Simulation summary

Pt2Ni2FeY (space group Amm2) / DFT-PBEsol / density of states within about 0.4 eV of the Fermi level 1.021 states/eV per atom / spin polarisation near the Fermi level -29.21 % / largest spin moment on one atom 2.656 μB
Ir3Pa (space group P4/mmm), Ir-site Ru (Ru_Ir) (site 2 of 2), under +2.4% of biaxial strain in the (001) plane, 1 in 24 / DFT-PBEsol / density of states within about 0.4 eV of the Fermi level 0.578 states/eV per atom
MoW (space group Pmmm), W-site Zr (Zr_W) (next to 4 Mo and 4 W), 6.25% Zr / DFT-PBEsol / density of states within about 0.4 eV of the Fermi level 0.511 states/eV per atom
Ta4C3 (space group R3m) / DFT-r2SCAN / density of states within about 0.4 eV of the Fermi level 0.256 states/eV per atom
Zr4C3N (space group Pm-3m) / DFT-r2SCAN (remark: doubtful) / density of states within about 0.4 eV of the Fermi level 0.184 states/eV per atom
B2 PdCu (space group Pm-3m), Cu-site Mn (Mn_Cu), 1 in 16 / DFT-PBEsol (remark: doubtful) / density of states within about 0.4 eV of the Fermi level 0.565 states/eV per atom / spin polarisation near the Fermi level 4.57 %
rock-salt HfN (space group Fm-3m), C substituting for N, 1 in 27 / DFT-r2SCAN / density of states within about 0.4 eV of the Fermi level 0.262 states/eV per atom
RuSi2 (space group Fm-3m) / DFT-r2SCAN / density of states within about 0.4 eV of the Fermi level 0.592 states/eV per atom
pentatantalum trisilicide (space group Fmmm), Si-site Sb (Sb_Si) (10-fold site), 1 in 12 / DFT-PBEsol / density of states within about 0.4 eV of the Fermi level 0.387 states/eV per atom
Ti4C3N (space group Pm-3m) / DFT-r2SCAN / density of states within about 0.4 eV of the Fermi level 0.227 states/eV per atom
Si5C2Ge3 (space group R3m), neutral H interstitial defect (H_i), 30-atom cell / DFT-PBEsol / density of states within about 0.4 eV of the Fermi level 0.148 states/eV per atom
GaCa (space group Cmcm), Ga-site Sn (Sn_Ga), 8.33% Sn / DFT-PBE / density of states within about 0.4 eV of the Fermi level 0.522 states/eV per atom
WTaSe2Te2 (space group P3m1), Te-site I (I_Te) (next to 3 W), 12.5% I / rev-vdW-DF2 / density of states within about 0.4 eV of the Fermi level 0.473 states/eV per atom
tetragonal tungsten monoboride / DFT-PBE / density of states within about 0.4 eV of the Fermi level 0.303 states/eV per atom
Mg5Hg3 (space group P63/mcm) / PW91 / density of states within about 0.4 eV of the Fermi level 0.311 states/eV per atom
platinum (space group Fm-3m) / DFT (LDA) (remark: doubtful) / density of states within about 0.4 eV of the Fermi level 1.515 states/eV per atom